HSE06 predicts that Zn2InGaO5 (space group P63/mmc) has a net magnetization of 0.00 μ_B/atom.